DFT results

formula; symmetry; system; functional; remark; result
GaN; -; defect pair of Be substituting for Ga and In substituting for Ga, q = -1; r2SCAN meta-GGA; -; "Bader charge on a single N atom at 1.1 Å from the defect centre -1.71 e; average net Bader charge of 2 nitrogen atoms at a distance of 2.4 Å from the defect centre -1.72 e; average net Bader charge of 2 nitrogen atoms at a distance of 2.7 Å from the defect centre -1.61 e; Bader charge on a single Ga atom at 2.8 Å from the defect centre 1.60 e; Bader charge on a single N atom at 3.2 Å from the defect centre -1.73 e; average net Bader charge of 2 gallium atoms at a distance of 3.5 Å from the defect centre 1.60 e"
fluorine-terminated silicon (110) with one Si-F bond per top-layer atom; -; "etch step (*Si)(*SiF)SiF2 + F2(g) → (*Si)SiF3 + *SiF2 (F2 breaking the Si-Si chain bond; once the site has reacted with 1 F2), cell area 1.25 nm²"; HSE06-D3(BJ)//r2SCAN+rVV10 with a ωB97M-V cluster correction; "r2SCAN+rVV10 missed its lab check on barriers; a ligand bridges two atoms, which the equation doesn't show; a lower path may exist; for an etchant aimed at that atom, though a free one may go elsewhere; the molecule's second half may instead land elsewhere or escape"; reverse barrier 7.45 eV
tetragonal GeO₂; -; Ru substituting for Ge; r2SCAN meta-GGA; the spin is unsure; "number of unpaired spins in charge state +2 0.0; number of unpaired spins in charge state 0 2; number of unpaired spins in charge state -1 1; μ_Ru in the PAW sphere at defect charge state q = 0 1.49 Bohr magnetons; μ_Ru in the PAW sphere at defect charge state q = -1 0.84 Bohr magnetons"
silylation channel of the gas-phase ReF₆ + Si₂Cl₆ reaction leading to Re(SiCl₃)F₅ + SiCl₃F; -; -; PBE0-D3(BJ)//ωB97X-D3(BJ); "not checked against measurements; strong spin-orbit coupling is left out"; doublet TS enthalpy relative to isolated reactants (T = 298 K) 231.8 kJ/mol
amorphous oxide with a metal composition of In:Ga:Zn = 2:1:2; -; O atom (bonded to 2 In and 2 Zn at 1.89 to 2.15 Å), pristine structure from quench run 6; HSE06 on r2SCAN geometries; "such values missed their lab check; a learned potential made the glass"; electric quadrupole coupling constant C_Q of the O-17 nucleus 2.42 MHz
macedonite (PbTiO₃); -; Ba substituting for Pb, growth conditions chosen to minimise the dopant's formation energy, chemical potentials of -5.79 eV (Ba) and -1.49 eV (Pb) referenced to the elements; r2SCAN with HSE06 band edges; not checked against measurements; "formation energy at the VBM for charge state 0 0.07 eV; ΔHf (EF = E_VBM + Eg/2) 0.07 eV"
6-layer WS₂ stacked AbA BcB AbA BcB CaC AbA from bottom to top; -; bottom-up stacking notation, uppercase anions; DFT-LDA; not checked against measurements; "cell parameter a (kept at the isolated-layer value) 3.131 angstrom; Δφ (electrostatic potential in vacuum, above minus below) -238.8 mV; out-of-plane 2D polarization (positive upward) -2.114 pC/m"
ordered Hf₀.₅Zr₀.₅O₂; No. 7; O self-interstitial, N↑ − N↓ equivalent to 0 μB at q = +2 and 1 μB at q = +1, higher-lying local minimum at q = +1; HISS; "a lower electronic state was found; one charge is never the lowest (negative U); the carrier changes its orbital on the way; the host also self-traps holes; such barriers missed their lab check, and real ones can be far lower"; "classical activation energy for hole capture at charge +1, from the CC diagram 0.18 eV; activation barrier for capture of a hole at charge +1, Marcus model 0.15 eV"
antipolar orthorhombic (Pbca) HfO₂ doped with 6.25 cat.% Sr, charge-compensated by oxygen vacancies on 3.12% of the O sites; -; polar-phase (111) in-plane lattice, ε∥ = +2%, this phase in its lowest-energy epitaxial orientation, single quasirandom Hf₃₀Sr₂O₆₂ supercell; r2SCAN meta-GGA; "not checked against measurements; the polar phase is strongly distorted"; ΔE vs. polar Pca21 film -9.1 meV per formula unit
zircon-type HfSiO₄; -; defect pair of B substituting for Si and P substituting for Si, lowest-energy structure taken separately for each charge; HSEsol; "the pair may not be bound; not checked against measurements"; "relaxation volume at charge -2, Fermi level at the top of the valence band -1.4 Å3; relaxation volume in charge state -2 with the Fermi level at the conduction band minimum -8.6 Å3; sensitivity of the defect formation energy to biaxial tensile strain in the (001) plane, charge state -2, electron chemical potential at the VBM 64 meV/%; dE_f/dε for uniaxial stress ∥ [100] (ε > 0 in tension, q = -2, EF = E_VBM, min. over orientations) 25 meV/%; formation energy change per unit tensile strain under [100] uniaxial stress, highest value over orientations, q = -2, EF at the valence band maximum 35 meV/%"
CuAl2; I4/mcm; free-standing 0.75 nm thick (101) film, 12 atomic layers, both faces Al-terminated and cut 0.34 Å above the next Cu layer, with 4.3 O atoms/nm² adsorbed in an ordered layer on the top face; r2SCAN meta-GGA; -; DOS at EF per conductor atom 0.240 states/(eV atom)
uncoated ZrN(100) substrate; -; ordered monolayer of the thiol C18H38S (R-SH → RS* + ½ H2, R = octadecyl), packing density 4.77 molecules/nm², 1 per supercell; BEEF-vdW on rev-vdW-DF2 geometries; "this kind of calculation missed its lab check; such changes were mostly too negative"; work function shift relative to the uncoated surface 0.97 eV
amorphous In-Zn oxide (In:Zn = 1:2); -; O atom (neighbours Zn at 1.90 Å (which has 4 O), Zn at 1.94 Å (4 O), Zn at 1.98 Å (4 O), Zn at 1.98 Å (4 O)), defect-free, quenched sample 5, 1 eV broadening, energy scale calibrated to ZnO's measured peak; r2SCAN with half a core hole; "not checked against measurements; a learned potential made the glass"; peak photoabsorption cross section in the single-peaked O K-edge spectrum 1.45 Mb
Nb adatom defect in free-standing monolayer MoS₂ (2H phase); -; -; r2SCAN+rVV10; "the same atoms are lower as another defect; such values missed their lab check"; "(0/+) CTL above the VBM 0.83 eV; (0/+) CTL below the CBM 0.94 eV; ε(+1/0) vs. vacuum -5.33 eV; (−/0) CTL above the VBM 2.13 eV; (−/0) CTL below the CBM -0.37 eV; ε(0/-1) vs. vacuum -4.03 eV"
reaction Ru(dmpd)2* → Ru(dmpd)* + dmpd* on Ru(0001) precovered with 5.0 O per nm²; -; 1.59 nm² cell, dmpd: 2,4-dimethylpentadienyl; RPBE//rev-vdW-DF2; "any barrier to entering the layer is left out; DFT didn't follow the whole path"; TS energy vs. gas-phase reactant 2.33 eV
an O vacancy in amorphous In-Ga oxide (In:Ga = 1:5); -; 180-atom sample no. 6; r2SCAN + transition-state theory; "a learned potential made the glass; not checked against measurements; corrected for the glass's own relaxation"; "log10 defect diffusivity (cm²/s), 200 °C, EF at conduction band minimum, trapping at q = 0 -21.4; log10 defect diffusivity (cm²/s), 300 °C, EF at conduction band minimum, trapping at q = 0 -17.8; log10 defect diffusivity (cm²/s), 400 °C, EF at conduction band minimum, trapping at q = 0 -15.3"